DFT results

cubic perovskite BaZrO3 by GGA-PBEsol => electron effective mass m* 0.48 m0